Simulation summary

[PET-OMat-S+D3(BJ) (machine-learned potential)] SnZnSe2 (space group R3m): energy of formation = -0.40 eV/atom
[HSE06+D3(BJ)] As2 F2 O6 Ti1 (space group P-3): calculated band gap = 5.16 eV
[DFT-r2SCAN] As4 Cu1 Ta2 (space group P-4m2), in the unit cell of Zr₂CuAs₄: density of states within about 0.2 eV of the Fermi level = 0.377 states/eV per atom
[r²SCAN+D3(BJ)] Cl1 Ga1 S1 (space group R3m): volume = 23.2 Å³/atom
[AM05] Fe1 Nb1 Ru1 Sc1 (space group F-43m): density of states within about 0.2 eV of the Fermi level = 0.269 states/eV per atom, mean Fermi velocity = 3.158 10⁵ m/s
[rVV10] SnGeBi2Se5 (space group R3m): bulk modulus = 34 GPa
[DFT-HSE06] Cd3Mn2SeTe4 (space group I-4m2) (remark: not the ground state): net moment = 1.00 μB/atom
[WC] Co1 Nb1 Pd1 (space group Imm2): volume = 14.2 Å³/atom